DFT results

crystal, system, functional, remark, initial-state O 1s binding-energy shift (relative to its element's mean in the defect-free film) [eV], initial-state O 1s binding-energy shift (relative to the same atom without the defect) [eV]
underdense amorphous InGaZnO4 of density 5.53 g/cm³, "O atom (bonded to 2 In and 1 Zn; 2.62 Å from the defect) at an O vacancy (charge +2; the missing O was bonded to 1 In and 2 Ga; nearest metals In at 2.1 Å, Ga at 2.6 Å, Ga at 2.6 Å, In at 3.3 Å and Zn at 3.4 Å)", r²SCAN, "not checked against measurements; a learned potential made the glass; without the cell's charged background, about 0.2 eV higher per unit of positive charge; with the core hole its sign may differ", 0.34, 0.41